Computed values

Crystal & Space group & System & Theory & Remark & ω$_{max}$(Γ) [cm⁻¹] \\
\hline
ordered Cd$_{0.2}$Zn$_{0.8}$S & I-4m2 & - & MACE-MPA-0 (machine-learned potential) & without LO-TO splitting & 308 \\
Zn$_6$S$_3$Se$_2$Te & P3m1 & - & PET-MAD-S 1.6 (machine-learned potential) & without LO-TO splitting & 330 \\
ordered In$_{0.5}$Al$_{0.5}$N & P3m1 & +0.5% uniaxial strain along [0001] & GGA-PBEsol & without LO-TO splitting & 702 \\
Al$_2$GaInP$_4$ & R3m & - & PET-OMAD-S (machine-learned potential) & without LO-TO splitting & 450 \\